Computed values

monoclinic HfO₂, Lu–Cu complex (Lu_Hf–Cuᵢ), lowest-energy structure taken separately for each charge
functional: DD-r2SCAN
remark: not checked against measurements
minimum principal component of the elastic dipole tensor, charge state +2, Fermi level at the valence band maximum (positive for expansion): 8.6 eV
intermediate principal double-force moment of the defect (elastic dipole, positive = expansive), charge +2, Fermi level at the top of the valence band: 14.5 eV
P_max(q = +2, EF = E_VBM), largest eigenvalue of the elastic dipole tensor (positive = expansion): 21.4 eV

amorphous InGaO_x (In/Ga = 1/5), O atom (bonded to 3 Ga; 2.77 Å from the defect) at an O vacancy holding two H (charge 0; as two H on metals; the missing O was bonded to 3 Ga; nearest metals Ga at 1.9 Å, Ga at 2.0 Å, Ga at 2.1 Å, Ga at 3.7 Å and Ga at 3.9 Å)
functional: LAK on r2SCAN geometries
remark: such values missed their lab check; a learned potential made the glass
C_Q(¹⁷O): 6.69 MHz

alpha-quartz SiO2 (P3221), Ga on Si's site next to Mg on Si's site, in its lowest form at each charge
functional: r²SCAN
remark: the pair may not be bound; the supercell may bias an open shell's anisotropy; not checked against measurements
formation energy shift per percent of tensile biaxial (001) strain, q = -2, at EF = EV: -120 meV/%
strain sensitivity of the defect formation energy under [100] uniaxial tensile stress, signed minimum over orientations (q = -2, Fermi level at VBM): -77 meV/%
max. dE_f/dε over orientations (uniaxial stress ∥ [100], tensile ε > 0, q = -2, EF = E_VBM): -18 meV/%

amorphous In-Zn oxide (In:Zn = 2:1), O atom (neighbours Zn at 1.96 Å (which has 4 O), Zn at 2.01 Å (4 O), Zn at 2.09 Å (3 O), In at 2.11 Å (5 O); 2.73 Å from the defect) at an O vacancy holding one H (charge -1; as H on metal; the missing O was bonded to 2 In and 2 Zn; nearest metals Zn at 1.8 Å, In at 1.8 Å, Zn at 2.3 Å, In at 2.3 Å and Zn at 3.3 Å)
functional: LAK on r2SCAN geometries
remark: such values missed their lab check; a learned potential made the glass; the structure isn't a minimum in HSE06; it may ionize in a larger cell; metals trap two of the electrons, and in HSE06 such forms are almost never as stable as charge +1
C_Q(¹⁷O): 1.24 MHz
EFG asymmetry parameter η: 0.33

a-Al₂O₃ on a-InGaZn₄O₇, O vacancy with added H (charge +3; 2.6 Å into the amorphous Al2O3 from the interface; nearest its centre are H at 0.0 Å, O at 1.0 Å and O at 1.7 Å) in a stack
functional: PBEsol on HSE06 geometries
remark: atoms' shifts narrowly missed their lab check; one small model of the interface; includes a wider rearrangement of the stack; atoms move off their sites; the passivant doesn't stay bonded at the defect
O 1s ΔBE due to the defect (initial state, single atom, r = 2.8 Å from the defect centre): 0.53 eV
initial-state Al 2p core-level shift (CLS) in binding energy due to the defect for a single atom at 2.8 Å from its centre (lower in value of 2 inequivalent sites there): 0.43 eV
change in Al 2p binding energy on introducing the defect (initial-state model, single atom, higher in value of 2 kinds of site 2.8 Å from the defect centre): 0.53 eV
defect-induced initial-state O 1s binding-energy shift averaged over 2 atoms 3.0 Å from the defect center: 0.51 eV
Al 2p ΔBE due to the defect (initial state, single atom, r = 3.1 Å from the defect centre): 0.91 eV
initial-state O 1s core-level shift (CLS) in binding energy due to the defect for a single atom at 3.1 Å from its centre (lower in value of 2 inequivalent sites there): 0.76 eV

single Fe atom on freestanding monolayer 1H-WS₂ with an O_S substitutional defect in the upper face
functional: rev-vdW-DF2 on r2SCAN+rVV10 geometries
remark: not checked against measurements; the path crosses beside the opening; assumes that the spin changes freely
top-to-bottom penetration barrier (Eb) from the as-landed adsorbed state: 1.94 eV
ΔE‡ for upward passage through the sheet, relative to the landing site on the lower face: 2.42 eV

ClF₃ on the bare nickel (111) surface, coverage 1.20 per nm², reacted: split into Cl (on Ni) and 3 × F (on Ni), 3 Cl-F bonds opened
functional: r2SCAN+rVV10
change in nonlocal dispersion energy on adsorption: -0.37 eV

missing Si atom near the interface of SiO₂ with Si(001) (model 3), 7.6 Å on the Si side of interface 1, site bonded to 4 Si atoms
functional: HSE06
remark: one site in one model; one charge is only metastable; this method missed its lab check
energy of the +2/+1 charge transition level above the valence-band maximum of silicon: -0.24 eV
(+2/+1) charge transition level below the CBM of Si: 1.37 eV
(+2/+1) charge transition level above the VBM of amorphous SiO₂: 3.17 eV
thermodynamic transition level (+2/+1), energy below the conduction band minimum of amorphous SiO₂: 4.30 eV

one Co adatom at the A step of Zn(0001), the step with a square microfacet
functional: transition-state theory on r2SCAN+rVV10
remark: this method missed its lab check on barriers; the adatom is metastable, as it's lower once it enters or rearranges the surface
hopping rate per path along the step edge, at its foot, at 25 °C: 2.1e+09 s⁻¹
hopping rate per path along the step edge, at its foot, at 100 °C: 9.7e+09 s⁻¹
hopping rate per path along the step edge, at its foot, at 250 °C: 5.7e+10 s⁻¹
hopping rate per path along the step edge, at its foot, at 400 °C: 1.5e+11 s⁻¹

beta-Ga2O3 (C2/m), N on O's site next to Sn on Ga's site, in its lowest form at each charge
functional: DD-r2SCAN
remark: the pair may not be bound; not checked against measurements
minimum principal component of the elastic dipole tensor, charge state +2, Fermi level at the valence band maximum (positive for expansion): 0.6 eV
intermediate principal double-force moment of the defect (elastic dipole, positive = expansive), charge +2, Fermi level at the top of the valence band: 13.8 eV
P_max(q = +2, EF = E_VBM), largest eigenvalue of the elastic dipole tensor (positive = expansion): 18.0 eV

bromine-doped ZnTe (F-43m) with a dopant concentration of 2.8×10²⁰ atoms/cm³ (1.56% of the tellurium replaced), periodically arranged neutral impurities, cell dimensions from r2SCAN+rVV10 for the undoped crystal, no spin-orbit interaction
functional: r²SCAN
remark: the same calculation in HSE06 missed its lab check; the Fermi level is uncertain; the sampled k-points may miss some valleys
Fermi level relative to the valence band maximum: 2.335 eV
energy upshift ΔE of the fundamental absorption edge: 0.523 eV

bare tetragonal SrTiO3(001), SrO-ended, ordered monolayer of C6H6O (R-OH → RO* + H*, R = phenyl, H* on a surface anion), 2.2 molecules per square nanometre, with 2 in the computational cell
functional: r2SCAN+rVV10 on rev-vdW-DF2 geometries
remark: not checked against measurements
average reaction energy per adsorbate (uncoated surface and gas as reference, negative = favourable): -2.21 eV

the reaction CO2* → CO* + O* on Si-terminated tetragonal MoSi2(112) precovered with 12.1 O per nm², 1.24 nm² cell
functional: RPBE//rev-vdW-DF2
remark: not checked against measurements; the surface itself rearranges; the layer rearranges into a higher form than its reference, and a lower one may exist; the layer has a lower arrangement that the search missed; may include a further rebuilding of the surface
energy of reaction with all species adsorbed separately: -0.41 eV

isolated Ti(ads) at step B (triangular microfacet) of Os(0001)
functional: PBEsol
remark: the same calculation in r2SCAN+rVV10 missed its lab check on metal adatoms
adatom adsorption energy at the lower step edge, referenced to the isolated atom (negative if bound): -7.260 eV

one Ca atom on a free-standing octahedral (1T) PtSe₂ monolayer missing one Se atom from its upper face
functional: r2SCAN+rVV10
remark: this method missed its lab check
binding energy at the most stable site, relative to the free atom (positive = bound): 4.47 eV
relative energy of the permeation transition state (reference: isolated atom): -2.24 eV
energy relative to bulk Ca at its deepest site: -2.24 eV
ETS for penetration vs. bulk Ca: -0.01 eV
energy change from an adatom on the pristine sheet to the most stable site: -1.57 eV
energy of the penetration transition state referenced to the adatom on the pristine sheet: 0.66 eV

clean Cu₂O(111), F atom (bonded to C; one of 6 alike) of intact adsorbed hexafluoroacetylacetone (enol), θ = 0.81 nm⁻²
functional: r2SCAN on r2SCAN+rVV10 geometries
remark: another termination may be more stable; the surface is metastable, as it has a lower form; includes a rearrangement of the slab; at best metastable, as a reacted form is lower
ground-state Bader charge of F: -0.69 e
range of initial-state F 1s core-level shifts among like atoms (max − min): 0.41 eV

amorphous InGaZnO₄ with a surface OH density of 6.9 nm⁻², band of the bend of OH bonded to Ga and In (the 2nd highest in wavenumber of 3 such; one mode per cell) at the reacting site after the step O-H* + AlMe3 → O-AlMe2* + CH4, computational cell 1.2 nm² in area
functional: rev-vdW-DF2
remark: not checked against measurements; one small patch, and a learned potential made the glass; the product may have lower forms
IR intensity per cell with the field normal to the surface: 21 km/mol

bare Ir(111), ordered monolayer of the phosphonic acid C11H25O3P (R-PO(OH)2 → RPO3H* + ½ H2, R = undecyl), 3.93 molecules per nm², 1 per cell
functional: rev-vdW-DF2
remark: this kind of calculation missed its lab check; such changes were mostly too negative
ΔΦ: -2.05 eV

reactant-side complex in the gas-phase protolytic ligand exchange SnCl₄ + (CH₃)₃CNH₂ → Sn((CH₃)₃CNH)Cl₃ + HCl, spin singlet
functional: ωB97X-D3(BJ)
S − S(separated reactants) at 298 K and 1 bar: -163.2 J/(mol K)
sum of Hirshfeld atomic charges Σq over the fragment from reactant 1: -0.25 e

amorphous In₂O₃, O atom (bonded to 3 In at 2.06 to 2.14 Å) (the higher in coupling of 2 such), pristine structure from quench run 6
functional: LAK on r2SCAN geometries
remark: such values missed their lab check; a learned potential made the glass
C_Q(¹⁷O): 4.77 MHz

Cu (Fm-3m), Co-H pair (Co on Cu's site and interstitial H), 108-site supercell, 3.15 Å apart, sharing 3 host neighbours, H beside 6 Cu
functional: r²SCAN
remark: a lower filling of the d orbitals may be missing
atomic magnetic moment of cobalt: 1.87 μB
atomic magnetic moment of hydrogen: 0.00 μB

ring-closed C(CHCH₃)CHCHCHCH adsorbed on the aluminum-terminated (100) face of NiAl
functional: rev-vdW-DF2
d_min(C–Al), adsorbate C to surface Al: 2.14 Å
length of the longest C-C bond within the adsorbed species: 1.52 Å

amorphous GaZnO_x (Ga/Zn = 1/5), Ga atom (bonded to 4 O at 1.82 to 1.93 Å), pristine structure from quench run 6
functional: r2SCAN with semicore states
remark: such values missed their lab check; a learned potential made the glass
⁷¹Ga quadrupole coupling C_Q (eQV_zz/h): 19.1 MHz

Ni(CH₂CHCH₂) adsorbed on Si-terminated NiSi₂(111) with 7.8 × 10¹⁴ atoms/cm² of predeposited Si, slab area 1.15 × 10⁻¹⁴ cm² per cell
functional: RPBE//rev-vdW-DF2
remark: the same calculation in rev-vdW-DF2 missed its lab check on clean surfaces; the surface itself rearranges
E_f [reference phases: Ni(s), CH₄(g), H₂(g)]: 2.82 eV
change in adsorption energy relative to the clean surface (positive = weaker binding): 0.35 eV

amorphous InGaO_x (In/Ga = 1/2), In atom (bonded to 6 O; 2.47 Å from the defect) at interstitial H (charge -1; as a hydroxyl; nearest metals In at 2.5 Å, In at 2.5 Å, In at 2.5 Å, Ga at 2.9 Å and Ga at 3.1 Å)
functional: r²SCAN
remark: such values missed their lab check, which had only other elements; a learned potential made the glass; metals trap two of the electrons, and in HSE06 such forms are almost never as stable as charge +1; includes a lasting rearrangement of the glass
¹¹⁵In NMR quadrupolar coupling parameter C_Q: 176 MHz
EFG asymmetry parameter η: 0.88

cleavage of HI* to H* + I* on Mo(110) with a preadsorbed Br adlayer of areal density 6.2 nm⁻², slab area 1.12 × 10⁻¹⁴ cm² per cell
functional: rev-vdW-DF2
remark: this method missed its lab check on clean surfaces' barriers; the saddle is mainly another motion than the bond's breaking
transition-state energy relative to the adsorbed reactant: 0.12 eV
reverse barrier height, Eb,rev, from products at infinite separation on the surface: 2.33 eV

wurtzite AlN with 12.5% Li and 12.5% V on the cation sublattice, 0 GPa, one Al₃₆Li₆V₆N₄₈ quasirandom supercell, lowest of the unconstrained ferroelectric switching paths found, 48 formula units
functional: HSE06 on r2SCAN+rVV10 geometries
remark: not checked against measurements; a structure wasn't relaxed in its final electronic state; a structure has almost no gap, so the k-mesh may be too coarse; sensitive to the k-mesh or electronic state
activation barrier for ferroelectric switching: 58.9 meV per formula unit

diamond(111), with one H on each top C atom, C atom (in C3H9Si; bonded to 3 H and Si; one of 3 alike) of the adsorbed product of the step C-H* + SiMe3(NMe2) → C-SiMe3* + HNMe2, coverage 1.14 per nm²
functional: r2SCAN on r2SCAN+rVV10 geometries
remark: the product may have lower forms
ground-state Bader charge of C: -0.70 e
atoms-in-molecules (AIM) charge on C with the core vacancy present and its charge counted: -1.39 e
Bader electrons gained by the adsorbate upon core-hole creation (overestimates the charge transfer): 0.20

gaseous Ti(OMe)4, name: tetramethoxotitanium
functional: G0W0@ωB97X-D3(BJ)//ωB97X-D3(BJ)
remark: not checked against measurements
ionisation energy of occupied level 7, counted from the highest, degenerate levels grouped: 15.6 eV
ionisation energy of occupied level 8, counted from the highest, degenerate levels grouped: 21.8 eV
ionisation energy of occupied level 9, counted from the highest, degenerate levels grouped: 30.0 eV

ZrBr₄* + H* → ZrBr₃* + HBr* on the Si-terminated (021) surface of ZrSi₂, indexed with axes c < a < b
functional: harmonic transition-state theory on optB88-vdW//rev-vdW-DF2
remark: the same calculation in rev-vdW-DF2 missed its lab check on barriers; the path's real top is probably higher; only an estimate, as no saddle converged
common logarithm of the rate constant of the forward reaction in s⁻¹ per site, at 200 °C and unit coverages: -8.3
common logarithm of the rate constant of the forward reaction in s⁻¹ per site, at 300 °C and unit coverages: -4.5
common logarithm of the rate constant of the forward reaction in s⁻¹ per site, at 400 °C and unit coverages: -1.7
log10 of the backward rate constant in site⁻¹ s⁻¹ at 300 °C and unit coverages: 5.4

Cl elimination from adsorbed cyclo[CH(SiCl₃)CHCHCHCH] to cyclo[CH(SiCl₂)CHCHCHCH]* and Cl* on the C54-TiSi₂(131) surface terminated by both Si and Ti (axes a < b < c)
functional: RPBE//rev-vdW-DF2
transition-state energy relative to the adsorbed reactant: 0.67 eV
saddle-point energy with respect to the gaseous reactant: 0.48 eV

the gas-phase dissociative ionization e⁻ + W(CO)5(PMe3) → W(CO)5⁺ + PMe3 + 2 e⁻
functional: ωB97M-V//ωB97X-D3(BJ)
remark: not checked against measurements; far from the other functionals
thermodynamic threshold energy at 0 K: 10.17 eV